DFT results

- Mg₄Zn₁₁FeSe₈Te₈ (space group #156): DFT-LDA max. atomic spin moment m_s 3.085 μ_B
- ScBN₂ (space group #12): r²SCAN cell parameter a 11.15 Å, lattice parameter b 2.701 Å, cell parameter along the c axis 5.480 Å, D_calc 3.744 g/cm³, average nearest-neighbor distance 1.646 Å, lattice parameter β (conventional cell) 115.8 deg
- potassium titanium tantalum oxide (K₃TiTa₂O₉) (space group #164), point defect Ti_Ta⁰, 30-site supercell, all Δμ = 0 relative to the elemental phases: r²SCAN E_form 2.4 eV
- intermetallic LaPdCuGa (space group #160): GGA-PBEsol N(E) within ~0.2 eV of E_F 0.666 states/eV per atom, mean carrier speed at the Fermi energy 4.304 10⁵ m/s
- Zr4InGe (space group P4/mcc): r²SCAN N(E) within ~0.4 eV of E_F 0.800 states/eV per atom
- intermetallic Sc₂VPt₉ (space group #123), point defect Pt_Sc⁰, calculated in a cell of 24 atoms: GGA-PBEsol N(E) within ~0.4 eV of E_F 0.829 states/eV per atom, spin polarization near the Fermi level 5.86 %
- Y₃CuSiSe₇ (space group #173), point defect V_Y⁰, 24-site supercell, all Δμ = 0 relative to the elemental phases: GGA-PBEsol E_form 7.0 eV
- iridium nickel antimonide (IrNi₂Sb₆) (space group #162), (11-20) slab, slab thickness = 13.3 Å: GGA-PBEsol E_surf 1.2 J/m²
- TaV2W3 (space group P4/mmm), neutral V vacancy, 24-atom cell, from the pure elements: r²SCAN+SOC E_form 4.2 eV
- CaTaPd6 (space group P4/mmm), In substituting for Pd (next to 4 Ca and 8 Pd), 1 in 24: r²SCAN substitution energy E_sub 0.1 eV
- Pd2ZnIn2, (100) film, about 10 Å thick (on the ordered crystal's own axes), with Tl for the outermost In: r²SCAN N(E) within ~0.2 eV of E_F 0.402 states/eV per atom
- cobalt platinum fluoride (CoPtF₆) (space group #148), (10-10) slab, slab thickness = 4.3 Å: r²SCAN vacuum work function 7.8 eV